First-principles data

Compound, Symmetry, System, Theory, Result
CaMgSe2, "R-3m, no. 166", -, a fit to the RPA's screening (on r²SCAN's bands), inverse range of the screening 1.24 Å⁻¹
Mg3Cu2Al, Fd-3m, (100) surface, r²SCAN, surface energy 1.2 J/m²
GaPaO4, "P2/c, no. 13", -, r²SCAN, shear modulus 75 GPa; Young's modulus 198 GPa
SrIn2Se2, R-3m, -, r²SCAN+rVV10, volume 29 Å³ per atom
Y4Si3, "I-43d, no. 220", Ru at infinite dilution, r²SCAN, heat of solution of Ru on Si's site 0.75 eV; heat of solution of Ru on Si's site at saturation 1.76 eV; change of volume by one atom of Ru on Si's site -3.2 Å³
V2W3Bi, "I4/mmm, no. 139", -, r²SCAN, volume 18 Å³ per atom
TlTaF6, "R-3m, no. 166", -, r²SCAN, energy of formation -3.2 eV per atom
Nb3GaSi5, "P3_121, no. 152", (21-30)-oriented surface, r²SCAN, surface energy 2.2 J/m²